DFT results

SbSeO [C2], two-dimensional crystal, 4 ML; r²SCAN+D3(BJ); energy of cleavage: 0.40 J m⁻²
LiBC [P6_3/mmc], (11-20) slab, 5.5 Å thin film; MACE-MPA-0 (machine-learned potential); surface energy: 2.69 J m⁻²